DFT results

compound	case	method	result
free pair of neutral nickel and arsenic atoms	different orbitals for different spins, lowest state found	scalar-relativistic r2SCAN	spin-squared expectation value ⟨S²⟩ at 2 Å 3.76
free pair of neutral oxygen and krypton atoms	different orbitals for different spins, lowest state found	scalar-relativistic r2SCAN	spin-squared expectation value ⟨S²⟩ at 2.8 Å 2.01
free pair of neutral neon and silicon atoms	different orbitals for different spins, lowest state found	scalar-relativistic r2SCAN	spin-squared expectation value ⟨S²⟩ at 0.1 Å 0.00; spin-squared expectation value ⟨S²⟩ at 0.125 Å 0.00; spin-squared expectation value ⟨S²⟩ at 0.15 Å 0.00; spin-squared expectation value ⟨S²⟩ at 0.2 Å 0.00; spin-squared expectation value ⟨S²⟩ at 0.25 Å 0.00; spin-squared expectation value ⟨S²⟩ at 0.3 Å 0.00
free pair of neutral boron and iridium atoms	different orbitals for different spins, lowest state found	scalar-relativistic r2SCAN	spin-squared expectation value ⟨S²⟩ at 0.5 Å 0.00; spin-squared expectation value ⟨S²⟩ at 0.6 Å 0.00; spin-squared expectation value ⟨S²⟩ at 0.7 Å 0.00; spin-squared expectation value ⟨S²⟩ at 0.8 Å 2.00; spin-squared expectation value ⟨S²⟩ at 0.9 Å 0.34; spin-squared expectation value ⟨S²⟩ at 1 Å 0.00